Simulation summary

We ran PET-OMat-S (machine-learned potential) on U$_{2}$CoS$_{5}$ (space group C2/c) ((001) biaxial strain, ε = +3%) and found that its energy difference ΔE with respect to the unstrained lattice is 10.39 meV atom⁻¹ and its direction-averaged in-plane stress σ$_{ip}$ (positive for tension) is 2.764 GPa.

We ran r2SCAN meta-GGA on B$_{5}$P$_{2}$Bi$_{2}$Sb (space group R3m) ((11$\bar{2}$0) biaxial strain, ε = -3.6%) and found that its energy difference ΔE with respect to the unstrained lattice is 38.34 meV atom⁻¹ and its direction-averaged in-plane stress σ$_{ip}$ (positive for tension) is -10.79 GPa.